Simulation summary

Formula	Case	Functional	max. Γ phonon freq. (computed cell) [cm⁻¹]
Ga2STe	2D form	r2SCAN meta-GGA	310.9